- rock-salt BrNa (Fm-3m): a photodiode's simulation (drift-diffusion, with HSE06's gap and AMSET on r2SCAN's bands) photodiode 3 dB bandwidth 2.14 GHz, efficiency-bandwidth product 2.14 GHz, photodiode saturation current density 102.4 A/cm², quantum efficiency η at λ = 193 nm 100 %